Calculated properties

Calculations on the symmetrical tilt grain boundary (20-23)[1-210] in hcp osmium with r²SCAN yield a site-to-nucleus distance of the largest interstitial site of 2.27 Å.
Calculations on the reaction C2H3O2* + H2 → AcOH + H* at a full inhibitor layer of acetic acid (bound by AcOH + OH* → C2H3O2* + H2O; 4.5 per nm²) on hydroxylated m-ZrO2(-111), bridging OH coverage 4.5 nm⁻² (surface cell area 1.33 nm², p = 10 Pa) with transition-state theory on r²SCAN+rVV10 (remark: this method missed its lab check on layers' densities and losses; with estimated vibrations) yield a −kB d ln k_des/d(1/T) of the gaseous product at 250 °C of 1.36 eV, a log10 of the pre-exponential factor for product desorption in s⁻¹ at 250 °C of 17.7 and a base-10 logarithm of the product desorption rate constant in s⁻¹ at 250 °C of 4.6.
With transition-state theory on optB88-vdW//r²SCAN+rVV10 (no better than guessing on published processes), we obtain for the initial uptake of tetrakis(tert-butoxo)hafnium after the inhibitor butylphosphonic acid (100 Pa; a layer with a one-molecule gap in each cell wherever it stays) on bare Cu(111) surface relative to amorphous HfO2 with 6.7 OH nm⁻² (p_precursor = 10 Pa) (remark: r2SCAN+rVV10 missed its lab check on sticking probabilities; first steps on ideal surfaces, not a film's selectivity; one patch of a glass that a learned potential made; the limits are for a further step that takes 1 s or no time; this approach missed its lab check on selectivity; uptake on Cu(111) is rough; uptake on HfO2 is rough) a lower bound on the base-10 logarithm of the uptake rate on Cu(111) relative to HfO2 at 150 °C of -31.9, a lower bound on the base-10 logarithm of the uptake rate on Cu(111) relative to HfO2 at 250 °C of -25.7, a lower bound on the base-10 logarithm of the uptake rate on Cu(111) relative to HfO2 at 350 °C of -21.4, an upper estimate of log10 of the uptake rate on Cu(111) relative to HfO2 at 150 °C of -28.3, an upper estimate of log10 of the uptake rate on Cu(111) relative to HfO2 at 250 °C of -22.6 and an upper estimate of log10 of the uptake rate on Cu(111) relative to HfO2 at 350 °C of -18.6.
Calculations on interstitial C in C (space group Fd-3m) (in its lowest form at each charge) with HSE (remark: the spin is unsure) yield a lowest principal value of the force dipole tensor at defect charge q = 0 (positive when it dilates the crystal) of 16.4 eV, an intermediate principal elastic dipole component, charge 0 (sign convention: positive = expansive) of 16.4 eV and a largest principal value of the elastic dipole tensor in charge state 0 (positive for lattice expansion) of 59.5 eV.